First-principles data

Q: What does r²SCAN give for Rb2TeO2F4 (space group I4/m)?
A: The mean electron effective mass is 0.88 m_e.